First-principles data

| Compound | Theory | Result |
|---|---|---|
| CaH2(100) covered by TbN(100) | r²SCAN+rVV10 | ideal work of separation (W_sep) 1.33 J/m^2; smallest cross-interface atomic separation 2.22 angstrom; interface dipole potential step ΔV -0.84 eV |
| OsSb2(101) covered by BeS(100) | r²SCAN+rVV10 | ideal work of separation (W_sep) 1.13 J/m^2; smallest cross-interface atomic separation 2.31 angstrom; interface dipole potential step ΔV 0.65 eV |
| NiGe(101) covered by Nb4O5(101) | r²SCAN+rVV10 | ideal work of separation (W_sep) 2.17 J/m^2; smallest cross-interface atomic separation 1.97 angstrom; work function difference (film minus the substrate) -1.28 eV |
| Sb2Se3(100) covered by Li2Te(111) | r²SCAN+rVV10 | ideal work of separation (W_sep) 0.25 J/m^2; smallest cross-interface atomic separation 2.63 angstrom; interface dipole potential step ΔV -0.28 eV |